{"formula": "scandium gallium aluminum oxide (ScGaAl₂O₆)", "sg": "P-3m1", "case": "with the lattice vectors of ScInAl₂O₆", "xc": "DFT (PBEsol)", "electron band mass [m0]": 0.41}
{"formula": "magnesium titanium oxide (MgTiO₃)", "sg": "Cmcm", "xc": "TPSS", "electron band mass [m0]": 1.15}
{"formula": "Al2Te2ClBr", "sg": "Cm", "xc": "DFT-LDA", "electron band mass [m0]": 0.37}
{"formula": "Pb₄S₃Te", "sg": "C2/m", "case": "-0.75% [100] uniaxial strain", "xc": "DFT (PBEsol)", "remark": "doubtful: the gap is so narrow that the bands may be inverted", "electron band mass [m0]": 0.12}
{"formula": "He", "sg": "Fm-3m", "xc": "TPSS", "electron band mass [m0]": 1.19}
{"formula": "magnesium zinc oxide (MgZnO₂)", "sg": "I-42d", "xc": "DFT (PBEsol)", "electron band mass [m0]": 0.27}
{"formula": "LiNaGeTeO₆", "sg": "R3", "xc": "hybrid DFT (HSE06)", "electron band mass [m0]": 0.48}
{"formula": "m-GaTe", "xc": "rev-vdW-DF2", "electron band mass [m0]": 0.12}